DFT results

We ran GGA-PBEsol on MnFe2Co4Pd2 (P3m1) and found that its average DOS within approximately ±0.2 eV of the Fermi level is 1.283 states/eV per atom, its spin polarization around the Fermi energy is -36.62 % and its largest single-site spin moment (m_max) is 2.657 μB.
We ran HSE06 on Bi2CN2O2 (P-3m1) (under biaxial strain of +2.4% in the (10-10) plane) and found that its calculated E_gap is 2.9 eV.